Simulation summary

r2SCAN gives Ga_i migration in theta-aluminum oxide (path: the lowest for long-range travel along one line, charge +1) (remark: a rival form or path lies close; not checked against measurements) a migration volume (positive if pressure raises the barrier) of -1.5 Å³, a slope of the migration barrier with tensile biaxial strain in the (001) plane of -55 meV/% and a slope of the migration barrier with tensile strain under uniaxial stress along [100] of 13 meV/%.
r²SCAN+rVV10 predicts that Y-doped tetragonal (P42/nmc) HfO2 with Y on 12.5% of cation sites and compensating vacancies on 3.12% of O sites (epitaxially strained to the (111) plane of the polar phase at +2% biaxial strain, in its own lowest-energy orientation, single Hf28Y4O62 SQS) (remark: this method missed its lab check; the tetragonal cell is distorted, and is tetragonal only on average) has a mean static permittivity (at fixed strain) of 34.0, a static permittivity normal to the film (at fixed strain, with its fourfold axis at about 55° to the film's normal) of 26.0, a lowest principal static permittivity (at fixed strain) of 24.6, a middle principal static permittivity (at fixed strain) of 31.0 and a highest principal static permittivity (at fixed strain) of 46.2.
r²SCAN+rVV10//rev-vdW-DF2 gives the fragmentation of adsorbed SiH4 into adsorbed SiH3 and one hydrogen adatom on the Si-terminated (111) face of C54 TiSi2 precovered with bromine at an areal density of 8.8 atoms/nm² (in-plane cell area 1.36 nm²) (remark: the same calculation in rev-vdW-DF2 missed its lab check on clean surfaces' barriers; the layer has a lower arrangement that the search missed; the barrier may be too high, as the path starts above the reactants' lowest state; the surface itself rearranges; counts from the reactant's rearranged layer; the top may be too high, as its layer is in a higher form than the reactant's; the search may have missed a lower arrangement of the layer; may include a further rebuilding of the surface; the layer is metastable; the clean surface's value is doubtful) an energy of the transition state less that on the clean surface, both relative to the gas of 1.29 eV.
HSE06 on r²SCAN geometries predicts that an O atom (bonded to 1 In and 2 Ga; 3.11 Å from the defect) at interstitial H (charge +1; as a hydroxyl; nearest metals Ga at 2.6 Å, In at 2.6 Å, Ga at 2.7 Å, In at 2.8 Å and In at 3.0 Å) in amorphous InGaZnO_x (In/Ga/Zn molar ratio 2/3/1) (remark: such values missed their lab check; a learned potential made the glass) has a quadrupole coupling C_Q of ¹⁷O of 5.29 MHz.
DD-RSH-CAM predicts that the N interstitial in cubic yttria (space group No. 206) (remark: a lower state may be missing; a charge may not be stable; the host's gap may be too wide; this method missed its lab check) has a transition level above valence band (+2/+1) of 3.09 eV, a transition level below conduction band (+2/+1) of 3.99 eV, a transition level above valence band (+1/0) of 3.16 eV and a transition level below conduction band (+1/0) of 3.92 eV.
harmonic transition-state theory on RPBE//rev-vdW-DF2 gives the reaction Mo(CH2CHCH2)Cp(CO)* → MoCp(CO)* + CH2CHCH2* on Mo(110) a log10 of the forward rate constant in s⁻¹ (200 °C) of 11.1, a log10 of the forward rate constant in s⁻¹ (300 °C) of 11.5 and a log10 of the forward rate constant in s⁻¹ (400 °C) of 11.8.
HISS predicts that an N vacancy near the interface of Al2O3 on GaN(0001) (1.5 Å into the GaN from interface 1, the Ga face, (0001), of GaN against Al2O3, at a site bonded to 4 Ga, Fermi level at the VBM of GaN, against N2 molecules) (remark: one site in one model; the defect moves or rebonds away from this site; includes a wider rearrangement of the stack; not converged with the cell's size; not checked against measurements) has a formation energy (charge +3) of -3.85 eV.
r2SCAN gives an In atom (bonded to 5 O; 2.20 Å from the defect) at an O vacancy (charge +2; the missing O was bonded to 2 In and 2 Zn; nearest metals In at 2.2 Å, Zn at 2.5 Å, Zn at 2.5 Å, In at 2.7 Å and In at 3.2 Å) in amorphous In-Zn oxide (In:Zn = 1:3) (remark: not checked against measurements; a learned potential made the glass; without the cell's charged background, about 0.2 eV higher per unit of positive charge; with the core hole its sign may differ) an initial-state In 1s binding-energy shift (relative to its element's mean in the defect-free film) of 0.30 eV and an initial-state In 1s binding-energy shift (relative to the same atom without the defect) of 0.17 eV.
r2SCAN predicts that an O atom (bonded to 2 In and 1 Ga; 3.59 Å from the defect) at interstitial H (charge -1; as a hydroxyl; nearest metals Ga at 2.3 Å, In at 2.4 Å, In at 2.6 Å, Zn at 2.7 Å and In at 2.7 Å) in amorphous InGaZnO_x (In/Ga/Zn molar ratio 4/1/1) (remark: not checked against measurements; a learned potential made the glass; metals trap two of the electrons, and in HSE06 such forms are almost never as stable as charge +1; without the cell's charged background, about 0.2 eV higher per unit of positive charge; with the core hole its sign may differ) has an initial-state O 1s binding-energy shift (relative to its element's mean in the defect-free film) of -0.07 eV and an initial-state O 1s binding-energy shift (relative to the same atom without the defect) of 0.03 eV.
HSE06 on r²SCAN geometries gives an O atom (bonded to 2 In and 2 Zn; 2.87 Å from the defect) at an O vacancy holding two H (charge 0; as two H on metals; the missing O was bonded to 2 In and 2 Zn; nearest metals Zn at 2.0 Å, In at 2.1 Å, In at 2.2 Å, Zn at 2.5 Å and Zn at 3.4 Å) in amorphous InGaZnO_x (In/Ga/Zn molar ratio 2/1/1) (remark: such values missed their lab check; a learned potential made the glass) a quadrupole coupling C_Q of ¹⁷O of -1.89 MHz.
HSE06 gives a complex of a Si-on-Zn substitution and a vacant Zn site in zinc(II) oxide (ZnO) (charge +2, spin 1, about Cs symmetry, nucleus: O with 3 Zn at 1.88 to 1.92 Å, 3.44 Å from the atom with the most spin) an isotropic ¹⁷O hyperfine coupling a of -4.65 MHz, an axial ¹⁷O hyperfine coupling b (A∥ = a + 2b) of -3.31 MHz, a quadrupole coupling eQVzz/h of ¹⁷O of 2.67 MHz, a field-gradient asymmetry η of 0.01, a net spin on the atom (in its Voronoi cell) of 0.042 electrons and a net s spin on the atom (in its PAW sphere) of 0.001 electrons.
PBEsol ΔSCF on HSE06 geometries gives a Si atom (bonded to 1 O at 1.87 Å and 3 Si at 2.34 to 2.38 Å; 2.5 Å from the defect's centre; 0.8 Å into the Si from the interface) at interstitial H (charge +1; 1.2 Å into the amorphous SiO2 from the interface) in a stack of SiO2-on-silicon system with (110) substrate orientation (remark: atoms' shifts narrowly missed their lab check; one small model of the interface; the frozen core made Si's shifts 12% too large in test molecules) a core-level Si 2p binding-energy shift (relative to the same atom without the defect) of 0.68 eV, an initial-state part of the Si 2p shift (relative to the same atom without the defect) of 0.92 eV and a final-state (screening) part of the Si 2p shift (relative to the same atom without the defect) of -0.24 eV.
ωB97M-V//ωB97X-D3(BJ) predicts that the gas-phase fragmentation [RhI4]⁺ (rearranged structure) → I⁺ + RhI3 (remark: not checked against measurements; includes a large, rough spin-orbit shift; unsure, as CCSD(T) disagrees; a ground state's spin is unsure) has a dissociation energy at 0 K of 3.17 eV.
rev-vdW-DF2//r²SCAN+rVV10 gives the reaction O-[C3H9Si]* + Hf(NO3)4 → O-Hf(NO3)3* + [C3H9Si]NO3 at a full inhibitor layer of (dimethylamino)trimethylsilane (bound by SiMe3(NMe2) + H* → SiC3H9* + C2H7N; 2.8 per nm²) on amorphous SiO2 with 4.1 OH per nm² (1.45 nm² cell) (remark: not checked against measurements; one patch of a glass that a learned potential made; the slab has a lower form) a transition-state energy (relative to the separated reactants) of 1.52 eV, an activation barrier (from the adsorbed state) of 2.09 eV, a reaction energy (from the separated reactants to the adsorbed products) of 0.78 eV and a reaction energy (from the separated reactants to the separated products) of 0.18 eV.
HSE06 ΔSCF on r²SCAN geometries gives an In atom (neighbours O at 2.13, 2.17, 2.18, 2.19, 2.25 and 2.26 Å; nearest metal In at 2.99 Å; 2.72 Å from the defect) at interstitial H (charge +1; as a hydroxyl; nearest metals Zn at 2.5 Å, Zn at 2.6 Å, In at 2.7 Å, In at 2.8 Å and Ga at 2.9 Å) in amorphous InGaZnO_x (In/Ga/Zn molar ratio 1/1/2) (remark: not checked against measurements; a learned potential made the glass; includes a lasting rearrangement of the glass; without the cell's charged background, about 0.2 eV higher per unit of positive charge) a core-level In 3d binding-energy shift (relative to its element's mean in the defect-free film) of 0.20 eV.
rev-vdW-DF2 predicts that an ordered monolayer of the thiol C8H18S (R-SH → RS* + ½ H2, R = octyl) on pristine (0001) facet of Ru (remark: not checked against measurements; a small difference, which magnifies errors) has a reaction energy per added molecule (on going from 3.97 to 4.54 per nm², negative if favourable) of -2.7 eV and a reaction energy per added molecule (on going from 4.54 to 5.29 per nm², negative if favourable) of -2.3 eV.
r²SCAN+rVV10 predicts that the reaction C2H3O2* + H2 → AcOH + H* at a full inhibitor layer of acetic acid (bound by AcOH + OH* → C2H3O2* + H2O; 6.7 per nm²) on amorphous HfO2 with 6.7 OH per nm² (1.19 nm² cell) (remark: this method missed its lab check on layers' densities and losses; one patch of a glass that a learned potential made) has a reaction energy (from the separated reactants to the adsorbed products) of 1.87 eV, a reaction energy (from the separated reactants to the separated products) of 2.56 eV and a desorption energy of the gaseous product of 0.69 eV.
PBE0-D3(BJ) predicts that the gas-phase reaction Ti(OEt)4 + H2S → Ti(OEt)3(SH) + EtOH (remark: not checked against measurements; the saddle lies below the separated products; the barrier from the reactants' complex may be much higher) has an activation enthalpy at 298 K (one step, from separated reactants) of 14.8 kJ/mol and an activation entropy at 298 K and 1 bar (one step, from separated reactants) of -174 J/(mol K).
PBEsol at r²SCAN's lattice predicts that a complex of C on the Si site and the H interstitial in 4H-silicon carbide (4H polytype, charge +1, Cs symmetry, local vibrational mode: the 3rd highest of 6) (remark: may lie within the host's longitudinal optical band) has a harmonic wavenumber (96-site cell, one k-point) of 1005 cm-1.
HSE06 predicts that hydrogen interstitial (H_i) in amorphous In-W oxide with In:W = 14:1 (model 1 (156 atoms/cell), Fermi level at EC, reservoir ½H2) (remark: a learned potential made the glass; not checked against measurements) has a formation energy at the most stable site (charge +1) of -1.56 eV and a formation energy at the most stable site (charge -1, counting only the hydride at -1) of 1.16 eV.
transition-state theory on RPBE//r²SCAN+rVV10 gives the reaction PH2C(CH3)3(g) → PHC(CH3)3* + H* (dissociative adsorption) at the two atoms of one dimer (bare Si and bare Si) on otherwise hydrogen-covered silicon (001)-(2×1) surface (A = 2.36 nm² per surface cell) (remark: r2SCAN+rVV10 missed its lab check on barriers) a log10 of the rate constant of crossing the barrier in s⁻¹ (from the adsorbed state, 400 °C) of 10.0, a log10 of the rate constant of crossing the barrier in s⁻¹ (from the adsorbed state, 600 °C) of 10.7, a log10 of the rate constant of crossing the barrier in s⁻¹ (from the adsorbed state, 800 °C) of 11.2 and a log10 of the rate constant of crossing the barrier in s⁻¹ (from the adsorbed state, 1000 °C) of 11.5.
HSE06 ΔSCF on r²SCAN+rVV10 geometries gives an S atom (bonded to H and C) of gaseous ethanethiol (EtSH) (isolated molecule) a core-level S 2p3/2 binding energy (from the vacuum level, calibrated to one measured line) of 169.19 eV and a core-level S 2p3/2 binding-energy shift (relative to S bonded to 2 H in gaseous H2S) of -1.01 eV.
transition-state theory on RPBE//r²SCAN+rVV10 gives the etch step (*N)SiF3 + HF(g) → *NH + SiF4(g) (HF breaking the last Si-N back bond; once the site has reacted with 2 HF) on β-phase Si3N4 (0001) surface functionalized with OH at 6.0 groups/nm² and NH at 6.0 groups/nm² (simulation cell of 1.50 nm²) (remark: r2SCAN+rVV10 missed its lab check on barriers; a higher saddle may lie on the way; the reference surface relaxed to a lower form; the surface is metastable, as it has a lower form) a log10 of the rate of crossing the barrier in s⁻¹ (from the gas at 1 Torr, per free site, 25 °C) of -12.8, a log10 of the rate of crossing the barrier in s⁻¹ (from the gas at 1 Torr, per free site, 250 °C) of -6.5, a log10 of the rate of crossing the barrier in s⁻¹ (from the gas at 1 Torr, per free site, 600 °C) of -3.2, a log10 of the rate constant of crossing the barrier in s⁻¹ (from the adsorbed state, 25 °C) of -8.0, a log10 of the rate constant of crossing the barrier in s⁻¹ (from the adsorbed state, 250 °C) of 0.5 and a log10 of the rate constant of crossing the barrier in s⁻¹ (from the adsorbed state, 600 °C) of 5.0.
PBEsol ΔSCF on r²SCAN+rVV10 geometries predicts that an O atom (in OH; bonded to H, and to Ir of the surface; accepting an H bond from O) of reacted H2O2 (split into 2 × OH (on Ir)) on (2×2) phase of fcc-site O on Ir(111) at 1/4 ML coverage (θ = 0.98 nm⁻²) (remark: other products may be lower) has a core-level O 1s binding energy (from the Fermi level, calibrated to one measured line) of 530.34 eV.
ωB97X-D3(BJ) predicts that gaseous MoCpMe(CO)⁺ (doublet, cation of: carbonyl(cyclopentadienyl)(methyl)molybdenum) has a Hirshfeld spin population on the methyl ligand of 0.01 and a Hirshfeld spin population on the carbonyl ligand of 0.02.
r2SCAN predicts that rock salt AlN with Ca on 12.5% of the cation sites and Ti on 12.5% of the cation sites (stress-free, one quasi-random Al36Ca6Ti6N48 cell) (remark: not checked against measurements) has a lattice constant a of 4.189 Å.
r2SCAN gives a Ga atom (bonded to 4 O; 3.13 Å from the defect) at interstitial H (charge +1; as a hydroxyl; nearest metals Ga at 2.2 Å, Zn at 2.4 Å, Zn at 2.5 Å, Zn at 2.6 Å and Ga at 2.7 Å) in amorphous Ga-Zn oxide (Ga:Zn = 1:1) (remark: not checked against measurements; a learned potential made the glass; without the cell's charged background, about 0.2 eV higher per unit of positive charge; with the core hole its sign may differ) an initial-state Ga 1s binding-energy shift (relative to its element's mean in the defect-free film) of 0.13 eV and an initial-state Ga 1s binding-energy shift (relative to the same atom without the defect) of 0.04 eV.
ωB97M-V//r²SCAN+rVV10 gives the reaction Ru(EtCp)* + H2 → RuH* + EtCpH on a-Ta2O5 (4.7 OH/nm²) after the reaction O-H* + Ru(EtCp)2 → O-Ru(EtCp)* + EtCpH (A = 1.27 nm² per cell) (remark: not checked against measurements; one patch of a glass that a learned potential made; the slab has a lower form) a reaction energy (from the separated reactants to the separated products, with the surface annealed) of 3.77 eV.
ωB97M-V/C-PCM//B3LYP-D4 with no outer waters predicts that the reaction [Cr(H2O)6]³⁺ + C2H2N3⁻ ⇌ [Cr(C2H3N3)(OH)(H2O)4]²⁺ + H2O in aqueous solution (ligand, in any protonation state: 1,2,4-triazole) (remark: the same calculation in ωB97M-V/SMD missed its lab check) has a log10 of the binding constant at 25 °C of 31.0.
HSE06 on r²SCAN geometries gives an O atom (bonded to 2 In and 1 Ga at 1.87 to 2.12 Å) (the higher in coupling of 2 such) in non-crystalline In-Ga oxide of metal composition In:Ga = 3:1 (melt-quench model no. 1, without defects) (remark: such values missed their lab check; a learned potential made the glass) a quadrupole coupling C_Q of ¹⁷O of 5.81 MHz.
HSE06 on r²SCAN+rVV10 geometries predicts that a slab model of the orthorhombic Pca21 Hf0.5Zr0.5O2 (110) surface (free-standing, 5 cation layers) (c-axis polarization, alternating hafnium and zirconium planes, uncovered surfaces) (remark: not checked against measurements; the k-mesh can miss a band edge) has an electron affinity (from the bulk band edge, face with the higher vacuum level) of 1.40 eV and an electron affinity (from the bulk band edge, face with the lower vacuum level) of 1.11 eV.
r²SCAN on r²SCAN+rVV10 geometries gives a surface Pd atom (bonded to 9 Pd, and to N of the adsorbate; 0.1 Å above the adsorbate-free surface's top heavy atom; one of 2 alike) beside the adsorbed product of the step SiMe3(NMe2) → SiMe3* + NMe2* on pristine palladium (111) substrate (θ = 0.95 nm⁻²) (remark: the product may have lower forms) a Bader charge of Pd (ground state) of 0.14 e and a Bader charge of Pd (with the core hole, counting its charge) of 0.27 e.